## a-InGaZnO4 obtained at a quenching rate of 270 K ps⁻¹, Zn atom (neighbours O at 1.96, 2.10, 2.17 and 2.19 Å; H at 1.65 Å; nearest metal Ga at 2.84 Å; 1.65 Å from the defect) at interstitial H (charge -1; as H on metal; nearest metals Zn at 1.6 Å, In at 1.9 Å, Zn at 2.9 Å, In at 3.1 Å and Ga at 3.2 Å)
HSE06 ΔSCF on r2SCAN geometries results
remark: not checked against measurements; a learned potential made the glass; usually not the lowest form at this charge; without the cell's charged background, about 0.2 eV higher per unit of positive charge
Zn 2p XPS binding energy shift vs. the mean over Zn atoms in the defect-free film: 0.21 eV